Calculated properties

PBEsol on r²SCAN geometries run on GaN (space group No. 186), Bi substituting for N at the I1 intrinsic stacking fault on (0001), charge state 0 (remark: not checked against measurements) finished: ΔE_seg (site adjacent to the fault plane, nearest position, negative = segregation favored) = -0.039 eV, segregation energy at the lowest-energy site near the fault (negative = bound) = -0.073 eV